Calculated properties

With transition-state theory on optB88-vdW//r²SCAN+rVV10, we obtain for the reaction HfCl4 → HfCl3* + Cl* at a full inhibitor layer of butylphosphonic acid (bound by BuPO3H2 → PC4H10O3* + ½ H2; 5.7 per nm²), less one molecule per cell, on bare Ru(0001) (1.57 nm² cell, gas at 10 Pa) (remark: not checked against measurements; from a constrained structure, not a true saddle; the inhibitors move aside, over an unknown barrier; the reference layer relaxed to a lower form; the top may be a constrained point on the way into the layer; with estimated vibrations) an Arrhenius activation energy for reaction from the adsorbed state (250 °C) of 1.93 eV, a log10(k/s⁻¹) from the adsorbed state at 250 °C of -5.7, a common logarithm of the rate coefficient for the reverse process (per second) at 250 °C of -15.2 and a decadic logarithm of the reaction probability per incident molecule at 250 °C of -18.7.
Calculations on a pair of neutral As and Pb atoms in vacuum (lowest electronic state found, relative to the separate atoms) with scalar-relativistic r²SCAN (remark: not checked against measurements) yield an interaction energy at a separation of 0.35 Å of 9313.8 eV, an interaction energy at a separation of 0.4 Å of 6435.3 eV, an interaction energy at a separation of 0.45 Å of 4549.2 eV, an interaction energy at a separation of 0.5 Å of 3244.3 eV, an interaction energy at a separation of 0.6 Å of 1730.8 eV and an interaction energy at a separation of 0.7 Å of 999.0 eV.
With r²SCAN+rVV10, we obtain for a Pca2_1 ZrO2 (100) slab in vacuum (12 cation layers) (polar axis c, bare) (remark: not checked against measurements) a tensile surface stress along the 5.06 Å in-plane lattice vector (compression negative) of 0.86 N/m, a surface stress in the in-plane direction orthogonal to the 5.06 Å edge of the surface cell (positive values tensile) of 0.78 N/m and a surface shear stress magnitude along the 5.06 Å cell vector of 5.45 N/m.
With scalar-relativistic Hartree-Fock, we obtain for a pair of neutral Br and W atoms in vacuum (lowest electronic state found, head-on collision, by centre-of-mass energy) (remark: not checked against measurements) a minimum approach distance at an energy of 300 eV of 0.923 Å, a minimum approach distance at an energy of 1000 eV of 0.680 Å and a minimum approach distance at an energy of 3000 eV of 0.503 Å.
With r²SCAN+rVV10, we obtain for the tetragonal (P42/nmc) phase of Hf0.5Zr0.5O2 doped with Sc on 12.5% of cation sites, with 3.12% of the O sites vacant for charge compensation (clamped to the polar phase's (111) plane at -2% biaxial strain, in its own lowest orientation, one quasi-random Hf14Zr14Sc4O62 cell) (remark: this method missed its lab check) a mean static dielectric constant at fixed strain of 35.4, a static relative permittivity perpendicular to the film plane, strain held fixed, 4-fold axis inclined about 55° to the normal of 42.6, a smallest eigenvalue of the static εr tensor at zero strain change of 20.5, a middle principal static relative permittivity at fixed strain of 31.3 and a greatest principal value of the static relative permittivity tensor at zero strain change of 54.5.
With r2SCAN meta-GGA, we obtain for an O atom (neighbours Zn at 1.91 Å (which has 4 O), Zn at 1.97 Å (4 O), Ga at 2.00 Å (5 O), Zn at 2.35 Å (5 O); 2.4 Å from the defect) at interstitial H (charge 0; as H on metal; nearest metals Ga at 1.8 Å, Ga at 2.5 Å, Zn at 2.7 Å, Zn at 3.1 Å and Zn at 3.3 Å) in amorphous In-Ga-Zn oxide (In:Ga:Zn = 1:3:6) (remark: a learned potential made the glass; this form is never the stable one in HSE06) a s-orbital spin population in the atom's PAW sphere of 0.002 electrons and a p contribution to the atom's net spin in its projector augmented-wave (PAW) sphere of 0.125 electrons.
With GGA-PBEsol, we obtain for a perovskite-type SrTiO3/BaZrO3 superlattice with (110) interfaces (1 and 1 cation planes in turn, stress-free, space group Fmm2) (remark: not checked against measurements) a lowest Γ-point optical phonon frequency (40-atom cell, no LO-TO splitting) of 37 1/cm and an ω_max(Γ) (optical modes, 40-atom cell, no LO-TO splitting) of 801 1/cm.
With LAK on r²SCAN geometries, we obtain for an O atom (bonded to 1 In, 1 Ga and 2 Zn at 1.88 to 2.40 Å) in amorphous In-Ga-Zn-O (In:Ga:Zn = 2:1:1) (defect-free, quenched sample 3) (remark: such values missed their lab check; a learned potential made the glass) a ¹⁷O C_Q of 3.60 MHz.
With r²SCAN+rVV10, we obtain for Al(NMe2)3 adsorbed on amorphous Al2O3 with 7.2 OH per nm² (coverage 0.90 per nm², intact) (remark: one small patch, and a learned potential made the glass; the surface is metastable, as it has a lower form; at best metastable, as a reacted form is lower in r2SCAN+rVV10; a bond of the surface opens) a net QTAIM charge of the adsorbate of 0.04 e and an adsorption-induced vacuum level shift of -0.31 eV.
With DFT-LDA, we obtain for HfO2:(Gd,Ta) in the polar Pca2₁ phase, on 6.25% and 6.25% of cation sites respectively (stress-free, one quasi-random Hf28Gd2Ta2O64 cell) a mean static dielectric constant at fixed strain of 21.9, an εaa(0) at fixed strain, a being the long axis of 19.6, a low-frequency dielectric constant along [010], clamped cell of 24.5 and a static relative permittivity εr along the polar c-axis at constant strain of 21.6.
Calculations on iron impurity atoms dissolved in cubic RuAl (Pm-3m) (rich limits set by the pure elements or spontaneous vacancies, ignoring other compounds) with RPBE on r²SCAN geometries (remark: the same calculation in r2SCAN missed its lab check; this route is in doubt) yield a Q (V_Ru mechanism, equilibrium, Ru-rich, from the most stable site) of 4.25 eV, an equilibrium Ea for Al-vacancy-assisted diffusion from the ground-state site, Ru-rich of 5.85 eV, an equilibrium Ea for Ru-vacancy-assisted diffusion from the ground-state site, Al-rich of 2.45 eV and a Q (V_Al mechanism, equilibrium, Al-rich, from the most stable site) of 9.13 eV.
Calculations on the gas-phase dissociation GaCl(OMe) → Ga(OMe) + Cl with r²SCAN-D4//ωB97X-D3(BJ) (remark: not checked against measurements) yield a D_0 of 2.35 eV.
With HISS + transition-state theory with a kT/h prefactor, we obtain for V_O near the a-ZrO2/a-Al2O3 interface (5.4 Å into the amorphous ZrO2 from interface 1, total charge +1, reaction: H in the O vacancy → the vacancy + H on a nearby anion) (remark: one path at one site in one model; not checked against measurements) a log10 of the ZPE-corrected forward rate constant in s⁻¹ at 125 °C of -16.1 and a log10 of the ZPE-corrected forward rate constant in s⁻¹ at 400 °C of -4.0.
With rev-vdW-DF2, we obtain for the SiF2I_ads → SiFI_ads + F_ads step on the Ru/Si-terminated surface of CsCl-type RuSi(110) (remark: not checked against measurements) a reaction energy for separately adsorbed reactants and products of 1.04 eV.
Calculations on Zn-substituted polar orthorhombic ZrO2 with Zn on 3.12% of cation sites and 1.56% of the O sites vacant to compensate it (stress-free, one quasi-random Zr31ZnO63 cell) with r²SCAN+rVV10 yield a volume per cation site of 33.91 Å³ and a mean anion polar displacement (fluorite reference) of 0.272 Å.
With r²SCAN+rVV10, we obtain for the H2S/InAs(110) adsorption system with a bare substrate (coverage 0.64 per nm², intact) an energy cost of deforming the surface to its adsorbed geometry of 0.08 eV, a ΔE_def of the adsorbate of 0.02 eV, an interaction energy of adsorbate and substrate frozen in their adsorbed geometries of -0.89 eV, a nonlocal dispersion contribution to the adsorption energy of -0.16 eV, a change in zero-point energy upon adsorption of 0.06 eV and a top harmonic vibrational wavenumber of the adsorbate of 2411 1/cm.
Calculations on a 4-layer stack of H-MoTe2 in AbA BcB CbC BcB stacking (sites lettered from the bottom, anions in capitals) with DFT-LDA (remark: not checked against measurements) yield an absolute VBM position (referenced to the vacuum above) of -4.982 eV and a conduction-band minimum (CBM) measured from the upper-surface vacuum level of -4.238 eV.
With DD-r²SCAN, we obtain for Ag on Si's site in β-Si3N4 (P63/m) (net spin 1 μB at charge -2 and 0 μB at charge -3) a mass-weighted lattice relaxation ΔQ between the -2 and -3 charge states of 1.56 amu^½ Å and a ΔR_max between charge states -2 and -3 of 0.13 Å.
Calculations on the reaction HfCl4 → HfCl3* + Cl* at a full inhibitor layer of ethanol (bound by EtOH → C2H5O* + ½ H2; 6.7 per nm²) on pristine W(110) (1.48 nm² cell, gas at 10 Pa) with transition-state theory on optB88-vdW//r²SCAN+rVV10 (remark: not checked against measurements; from a constrained structure, not a true saddle; includes a rearrangement of the surface; the inhibitors move aside, over an unknown barrier; the top may be a constrained point on the way into the layer; with estimated vibrations) yield an Arrhenius activation energy for reaction from the adsorbed state (250 °C) of 1.41 eV, a log10(k/s⁻¹) from the adsorbed state at 250 °C of -1.4 and a decadic logarithm of the reaction probability per incident molecule at 250 °C of -13.7.
Calculations on an O atom (in C2H3O2; bonded to C, and to Zn of the surface) of reacted acetic acid (split into C2H3O2 (on In and Zn) and H (on O)) on bare amorphous InGaZnO4 (coverage 0.86 per nm²) with r²SCAN on r²SCAN+rVV10 geometries (remark: one small patch, and a learned potential made the glass; other products may be lower) yield a Bader charge on O in the ground state of -1.25 e, a Q_Bader of O (final state, incl. core-hole charge) of -0.74 e and an increase in the adsorbate's Bader electron population with the core hole (an overestimate of the charge transfer) of 0.23.
Calculations on the B(CF3)⁺ + CF3 + 2e⁻ channel in electron ionization of gas-phase B(CF3)2 with PBE0-D3(BJ)//ωB97X-D3(BJ) (remark: not checked against measurements) yield a thermochemical threshold Eth(0 K) of 13.36 eV.
Calculations on the reaction Si-O + H2 → Si-H + H-O of one molecule with one Si-O bond in OSG (SiCOH) with one methyl group per Si atom (modeled as Si22C22O33H66) (at one 1.63 Å bond picked for a low product, with the attacked Si bonded to 3 O and 1 C, and the leaving O to 2 Si at an angle of 135° to the bond) with PBE0-D3(BJ) on r²SCAN+rVV10 geometries (remark: not checked against measurements; the glass is a bond-switching model) yield an energy of the pre-reaction complex relative to the gas-phase molecule and the bare glass of 0.22 eV.
With transition-state theory on optB88-vdW//r²SCAN+rVV10, we obtain for the reaction [C8H10O2Si]H* + RuO4 → [C8H10O2Si]ORuO2(OH)* at a full inhibitor layer of trimethoxy(phenyl)silane (bound by SiPh(OMe)3 + H* → SiC8H11O2* + CH4O; 2.1 per nm²) on a-SiO2 with a surface OH coverage of 4.1 per nm² (1.45 nm² cell, gas at 10 Pa) (remark: not checked against measurements; one patch of a glass that a learned potential made; the slab has a lower form; with estimated vibrations) a lg(r_net / s⁻¹) per site, competing pathways excluded, T = 150 °C of -2.2, a lg(r_net / s⁻¹) per site, competing pathways excluded, T = 250 °C of -1.8 and a lg(r_net / s⁻¹) per site, competing pathways excluded, T = 350 °C of -1.8.
With one-shot HSE06 on r²SCAN+rVV10 orbitals and geometries, we obtain for a Pbcn Hf0.5Zr0.5O2 (010) slab in vacuum (8 cation layers) (indexed on a 4.9 × 5.7 × 5.2 Å cell, Hf and Zr in alternate planes, bare) (remark: not checked against measurements) a surface energy γ (mean of both faces) of 1.33 J/m^2, a relative energy with the bulk monoclinic (P21/c) phase set to zero of 349.1 meV per cation and a parent bulk phase energy with the monoclinic (P21/c) bulk set to zero of 82.2 meV per cation.